Simulation summary

methylated amorphous SiO2 as a model for SiOCH, with 2.8 Si–CH3 nm⁻² and 1.4 OH nm⁻², reaction O-[C3H9Si]* + Ru(EtCp)2 → O-Ru(EtCp)* + [C3H9Si]EtCp (Ru(EtCp)2 = bis(ethylcyclopentadienyl)ruthenium) at a full inhibitor layer of hexamethyldisilazane (bound by SiMe3(NHSiMe3) + H* → SiC3H9* + SiC3H11N; 0.7 per nm²), A = 1.45 nm², P = 10 Pa | transition-state theory on optB88-vdW//r²SCAN+rVV10 (remark: not checked against measurements; from a constrained structure, not a true saddle; one patch of a glass that a learned potential made; the slab may have a lower form; with estimated vibrations) | common logarithm of the forward reaction rate coefficient (per second, from the adsorbed state) at 250 °C: -27.2
clean molybdenum (110) surface, reaction MoO2Cl2 → MoO2Cl* + Cl* at a full inhibitor layer of trimethoxy(propyl)silane (bound by Si(nPr)(OMe)3 → SiC5H13O2* + CH2O* + ½ H2; 2.0 per nm²), less one molecule per cell,, A = 1.54 nm², P = 10 Pa | transition-state theory on r²SCAN+rVV10 (remark: not checked against measurements; an unconfirmed saddle; the product can fall back, so it assumes a further step that takes 1 s; with estimated vibrations) | log10 of the site-normalized net reaction rate in s⁻¹ at 250 °C, with competing channels neglected: 2.2 | log10 of the site-normalized net reaction rate in s⁻¹ at 400 °C, with competing channels neglected: 1.7 | log10 of the site-normalized net reaction rate in s⁻¹ at 550 °C, with competing channels neglected: 1.4